{"formula": "gaseous CuCl(NCMe)⁻", "case": "doublet, rearranged, anion of: (acetonitrile)chlorocopper", "xc": "ωB97X-D3(BJ)", "Hirshfeld charge q(Cu) [e]": 0.18, "Hirshfeld charge q(Cl) [e]": -0.56, "Hirshfeld spin population ρ_spin(Cu)": 0.11, "Hirshfeld spin population ρ_spin(Cl)": 0.01}